First-principles data

orthorhombic B3 H8 Rb1 (Cmcm, No. 63) by DFT-r2SCAN → atomic volume 10.4 A^3/atom
tetragonal Ga1 Nb1 Zr1 (I4/mmm, No. 139) by DFT-r2SCAN → calculated bandgap 0.00 eV
C24H16Cu2FeI4N8 (P-1) by r²SCAN+rVV10 → hole effective mass at 4° from [011] 36 m₀
orthorhombic Ir4 Mn1 Ru1 (Pmmm, No. 47), Mössbauer signal from 193Ir nuclei by DFT-r2SCAN → average Mössbauer isomer shift (IS) referenced to iridium metal 0.49 mm/s
SrFeBP2O8(OH)2 (C2/c) by r²SCAN+U → hole effective mass at 7° from [10−1] 4.5 m₀, m*_h (∥ [101]) 7.9 m₀, hole effective mass along the b axis 10 m₀
C15 NpOs2 by DFT-r2SCAN → bare intraband plasma frequency ħω_p 3.27 eV, position of the lowest plasmon resonance 16.03 eV, quasi-static Q_LSPR (−ε_1/ε_2) at 633 nm 0.22, solar energy absorption of an opaque layer 34 %, daylight transmission at 10 nm thickness 15 %, mean imaginary part of the interband dielectric function from 800 to 2500 nm 67
orthorhombic Ga4 Mg2 Zn5 (Immm, No. 71) by DFT-r2SCAN → atomic volume 17.6 A^3/atom
YCu3Se3 (R-3) by DFT-r2SCAN → elastic constant C15 -5.3 GPa
hexagonal Mn1 Nb2 Si3 (P6_3/mmc, No. 194) by DFT-r2SCAN → ratio of absorption cross-section to particle volume for a small sphere suspended in water at wavelengths of 400 to 700 nm 8.0 μm²/μm³, ratio of absorption cross-section to particle volume for a small sphere suspended in water at wavelengths of 700 to 1350 nm 4.1 μm²/μm³
tetragonal ordered AlSb0.5P0.5 (P-4m2, No. 115), Mössbauer signal from 121Sb nuclei by r²SCAN+rVV10 → Sb isomer shift relative to InSb 1.72 mm/s, Sb Mössbauer quadrupole coupling constant e²qQ -2.59 mm/s, electric field gradient (EFG) V_zz at antimony nuclei 5.90 ×10²¹ V/m², Sb quadrupolar asymmetry parameter η_Q 0.00
tetragonal B2 Co2 Sc1 (I4/mmm, No. 139) by DFT-r2SCAN → atomic volume 10.1 A^3/atom
triclinic Ag2 H1 K3 O14 P4 (P-1, No. 2) by DFT-r2SCAN → net magnetization 0.00 μB per atom
BaErCuS3 (Cmcm) by r²SCAN shifted to the HSE06 gap (remark: 4f levels left out) → calculated absorption onset relative to the band gap 0.67 eV, direct absorption edge (α = 10 μm⁻¹) 4.04 eV, linear absorption coefficient (direct transitions, 589 nm) 0.00 per μm, ideal solar cell efficiency for a 0.5 μm thick absorber with direct absorption only 5.9 %
rhombohedral I2 Pb2 Po1 (R-3m, No. 166) by r²SCAN+rVV10 → atomic volume 40.1 A^3/atom
monoclinic Br6 Pb1 U1 (C2/c, No. 15) by r²SCAN+rVV10 → effective mass of electrons 42.00 m₀
monoclinic Gd1 O16 P4 Y3 (Cm, No. 8) by DFT-r2SCAN → net magnetization 0.29 μB per atom
tetragonal Ca1 Mg2 Pd9 (P4/mmm, No. 123) by DFT-r2SCAN → N(E_F) 0.86 per eV per atom
tetragonal Mo1 Rh3 Zn2 (P4/mmm, No. 123) by DFT-r2SCAN → bare intraband plasma frequency ħω_p 6.00 eV, smallest principal Drude plasma energy ħω_p 4.81 eV, position of the lowest plasmon resonance 12.71 eV, quasi-static Q_LSPR (−ε_1/ε_2) at 633 nm 0.16, solar energy absorption of an opaque layer 34 %, daylight transmission at 10 nm thickness 16 %
hexagonal Sb6 Ti6 Zr1 (P6/mmm, No. 191) by DFT-r2SCAN → average atomic basin volume of zirconium from Bader analysis 17.0 Å3, average atomic basin volume of titanium from Bader analysis 12.2 Å3, average atomic basin volume of antimony from Bader analysis 28.3 Å3
monoclinic B5 Eu2 Os3 (C2, No. 5) by DFT-r2SCAN (remark: metallic, and in good metals electrons carry most of the heat) → ratio of bulk modulus to shear modulus 2.25, longitudinal elastic wave velocity (v_l) 4.92 km s⁻¹, shear wave velocity 2.60 km s⁻¹, mean sound velocity v_m 2.91 km s⁻¹, characteristic Debye temperature Θ 357 K, minimal lattice thermal conductivity (k_min) 0.96 W/m-K
cubic Co1 Ga1 Mg1 Rh1 (F-43m, No. 216) by DFT-r2SCAN → bare intraband plasma frequency ħω_p 4.69 eV, position of the lowest plasmon resonance 16.37 eV, quasi-static Q_LSPR (−ε_1/ε_2) at 633 nm 0.45, solar energy absorption of an opaque layer 38 %, daylight transmission at 10 nm thickness 27 %, mean imaginary part of the interband dielectric function from 800 to 2500 nm 31
orthorhombic F6 Mo1 Na2 Rb1 (Pnnm, No. 58) by r²SCAN+U → valence band effective density of states N_v at room temperature 9.9e+20 cm^-3, energy separation to the next valence band of the same spin 0.00 eV
triclinic C12H8IN3 (P-1, No. 2) by r²SCAN+rVV10 → electron DOS effective mass 5.8 m₀, effective density of states for electrons at room temperature 3.5e+20 cm^-3, energy separation to the next conduction band 0.06 eV, effective mass of holes 8.5 m₀, hole DOS mass m_dh 8.7 m₀, valence band effective density of states N_v at room temperature 6.4e+20 cm^-3
Nb6NiRu (I4/mmm) by DFT-r2SCAN → ratio of absorption cross-section to particle volume for a small sphere suspended in water at wavelengths of 400 to 700 nm 11 μm²/μm³, ratio of absorption cross-section to particle volume for a small sphere suspended in water at wavelengths of 700 to 1350 nm 2.7 μm²/μm³